Crystal & Symmetry & Method & Result \\
\hline
Ba3Ga4Sn4 & Immm & r2SCAN & atomic volume 29.8 Å³/atom \\
C$_{24}$H$_{22}$O$_{12}$P$_4$Rb$_2$ & P$\bar{1}$ & r2SCAN+rVV10 & V$_{zz}$ at the Rb nucleus 2.75 ×10²¹ V/m²; η$_Q$(Rb) 0.25; absolute value of eQV_zz/h at the rubidium nucleus 8.86 MHz; position of the highest-frequency peak in the rubidium NQR spectrum 4.48 MHz \\
guanine (C$_5$H$_5$N$_5$O) & - & r2SCAN+SOC & VB spin splitting 0.00 meV; valence-band spin-splitting constant 0.00 eV Å; spin-orbit-induced spin splitting in the conduction band 0.00 meV; spin-splitting coefficient α for conduction electrons 0.00 eV Å \\
CsNaRuF$_6$ & P312 & r2SCAN & ruthenium site moment 1.20 μB; fluorine site moment 0.06 μB \\
RbBe$_2$RhF$_8$ & R$\bar{3}$m & r2SCAN & atomic volume 15.2 Å³/atom \\
ordered Ba$_{0.2}$Sr$_{0.8}$Mg & P4/mmm & r2SCAN & lightness in the CIE L*a*b* color space 81; a* value -5; CIE b* 0.00; C*$_{ab}$ 5 \\
CsRa$_2$I$_5$ & Immm & r2SCAN+rVV10 & electron mass parallel to the b-axis 0.57 m₀; electron m* (∥ a) 0.60 m₀; c-axis electron effective mass 0.97 m₀ \\
ordered Na$_{0.5}$Li$_{0.5}$O & P6$_3$/mmc & r2SCAN shifted to the HSE06 gap & n$_∞$ 1.57; high-frequency relative permittivity 2.48; index of refraction at 589 nm 1.59; long-wavelength birefringence 0.249; optical anisotropy Δn (589 nm) 0.256; Abbe number 37 \\
SrIr$_2$Ge$_2$ & I4/mmm & r2SCAN & D(E$_F$) with spin-orbit interaction 0.24 per eV per atom \\
ZrTi$_2$PdO & I4/mcm & r2SCAN & heat of formation -1.45 eV/atom \\
Ag$_2$PbMnBr$_8$ & P2/m & r2SCAN+U+rVV10 & NN Mn–Br separation 2.64 Å; NN Ag–Br separation 2.68 Å; NN Pb–Br separation 2.91 Å \\
NiSnTeO$_6$ & P$\bar{3}$1c & r2SCAN+U & Pugh's ratio B/G 2.08; longitudinal elastic wave velocity (v$_l$) 6.08 km s⁻¹; transverse elastic wave velocity v$_t$ 3.29 km s⁻¹; v$_m$ 3.67 km s⁻¹; Debye temperature 485 K; minimum lattice thermal conductivity 1.4 W/(m K) \\